Crystal; Space group; System; Functional; Density of states N(E) averaged over approximately EF ± 0.2 eV [states/eV per atom]
Cr2WMoN4; P3m1, No. 156; -3% isotropic strain within the (0001) plane; DFT (PBEsol); 0.519